Computed values

Within PBEsol, 1T-Li₂NiO₂ (remark: without LO-TO splitting) is found to have a highest zone-center phonon of 563 cm⁻¹.